{"formula": "(100)-oriented Mg₂Cd₃S₅ surface", "sg": "#119", "case": "6.1 Å slab", "xc": "hybrid DFT (HSE06)", "mean distance to the nearest neighbour [Å]": 2.444, "distance between the film's outermost nuclei [Å]": 4.396, "shortest distance between two atoms [Å]": 2.368}
{"formula": "manganese monoselenide", "sg": "#119", "case": "neutral V_Se, 32 atoms per supercell", "xc": "DFT (r2SCAN)", "computed widest gap near the Fermi level [eV]": 1.790, "computed gap between filled and empty levels [eV]": 1.790, "experimental value": "undoped MnSe (NaCl type, Fm-3m): band gap 2.5 eV"}
{"formula": "Yb₄H₄BrCl₃", "sg": "#107", "xc": "hybrid DFT (HSE06)", "computed band gap [eV]": 2.83}
{"formula": "TiTaFeCo", "sg": "#216", "xc": "DFT (r2SCAN)", "lattice constant a [Å]": 6.048}
{"formula": "TaNbW6", "sg": "P4/mmm", "case": "neutral Ta vacancy, 32-atom cell, from the pure elements", "xc": "r2SCAN+rVV10", "formation energy [eV]": 4.84}
{"formula": "Ga₂Al₄AsSb₅", "sg": "#25", "case": "Ge_Ga, 1/8 substitution", "xc": "rev-vdW-DF2", "remark": "doubtful: it includes the strain energy of another functional's geometry", "substitution energy [eV]": 0.92}
{"formula": "TaMoS₂Te₂", "case": "2D slab", "xc": "HSEsol", "density of states within about 0.4 eV of the Fermi level [states/eV per atom]": 0.403}
{"formula": "(100)-oriented Zr₂ZnIn surface", "sg": "#139", "case": "4.3 Å slab", "xc": "DFT (LDA)", "work function [eV]": 3.95}